DFT results

We ran PBE+D3(BJ) on a (110) slab of chalcopyrite copper gallium diselenide (film thickness 4.0 Å) and found that its electron affinity (EA) is 3.61 eV. When CuGaSe2 (I-42d) is measured, the electron affinity is 4 eV.